Formula & Symmetry & Case & Theory & Calculated energy gap [eV] \\
\hline
Ir2Sn3 & C2/c & (110) surface, 10.3 Å film & HSE06 hybrid DFT & 0.0 \\
Ag2Al2SO3 & C2 & - & GW (G0W0 from r2SCAN) & 2.2 \\
Mo$_6$NbTa$_5$ & Immm, no. 71 & - & HSE12s & 0.0 \\
CdSnAsSb & Cc & (010) surface, 17.9 Å film & HSE06 hybrid DFT & 0.8 \\
Au$_2$Ba$_4$O & I4/mmm, no. 139 & - & HSE06 hybrid DFT & 0.0 \\
CaZn3Al & I4mm & (100) surface, 4.2 Å film & DFT (PBEsol) & 0.0 \\
(100)-oriented PbTe$_3$ surface & P4/nmm, no. 129 & 6.7 Å thick film & HSE12 & 0.0 \\
CuPbF$_4$ & C2/m, no. 12 & - & HSE06 hybrid DFT & 4.0 \\